optB88-vdW//rev-vdW-DF2 gives the reaction Ru(C6H6)(chd)* + O* → Ru(chd)* + cyclo[CH(O)CHCHCHCHCH]* on Ru(0001) (chd: 1,3-cyclohexadiene) (remark: this method puts whole depositions too far uphill) a reaction energy (each species adsorbed separately) of -1.20 eV.